Computed values

Crystal  Space group  Case  Functional  Remark  Result  experiment
Pt1 S4 Sn1  P2/m  (100)-plane biaxial strain: -0.5%  PBE+D3(BJ)  -  energy relative to the unstrained structure 0.550 meV/atom; mean in-plane normal stress in the tension-positive convention -0.878 GPa  -
Se4 Sn1 V1  -  sheet, εyy = +2%, other strain components zero, y in-plane and ⊥ shortest lattice vector  r2SCAN  doubtful  magnetic moment per atom 0.15 μB per atom  -
CaAu5  P6/mmm  on the lattice of BaAu5  PBEsol  doubtful  mean density of states in a window of roughly ±0.2 eV centred on EF 0.393 states/eV per atom  -
Cd3 Se1 Te2  P3m1  -  bond-order (force field)  -  mean atomic volume 31.7 Å³ per atom  -
YCu  Pnma  on the lattice of YNi  PBE  -  theoretical bandgap energy 0.00 eV  unstrained YCu (B2 (CsCl type), Pm-3m): band gap 0 eV (a metal, no gap)
Nb2W2S7Se  P3m1  -1.5% uniaxial strain along [1-100]  PBE+D3(BJ)  -  energy relative to the unstrained structure 2.555 meV/atom; uniaxial stress (tension positive) -2.873 GPa  -
Cr1 Nb3 S6  P6_322  spin-paired calculation  PBE  -  mean density of states in a window of roughly ±0.4 eV centred on EF 0.496 states/eV per atom  -
Ba3ZrTi2O9  Pmm2  at 6 GPa  PET-OMAD-S (machine-learned potential)  -  mean atomic volume 12.9 Å³ per atom  -